With optB88-vdW//rev-vdW-DF2, we obtain for the reaction SiF2N(CH3)2* → N(CH3)2* + SiF2* on Si-terminated MnP-type RhSi(011) (axes b < a < c) (remark: not checked against measurements) a reaction energy E_rxn, non-interacting separate adsorbates of 0.42 eV. Calculations on a single Ir adatom on bare Ge(100), with buckled dimers (p(2×2)) with rev-vdW-DF2 (remark: the same calculation in r2SCAN+rVV10 missed its lab check on barriers; the adatom is metastable, as it's lower once it enters or rearranges the surface; it may sink or react before it hops) yield a minimum activation energy for surface diffusion by hopping of 0.922 eV and an E_a for hopping along the second-fastest diffusion direction of 0.999 eV. With PBEsol at r²SCAN's lattice, we obtain for the C–K complex (C_O–K_i) in quartz (silica) (space group P3221, trigonal) (charge -1, C1 symmetry, local vibrational mode: the only one, in a phonon gap) (remark: its lab check passed, but had no case like this) a mode frequency (harmonic) of 1012 1/cm. With CCSD(T)//ωB97X-D3(BJ), we obtain for the SiFCl2 + Cl⁻ channel of DEA to gaseous SiFCl3 (remark: not checked against measurements) a thermochemical threshold at 0 K of 1.30 eV.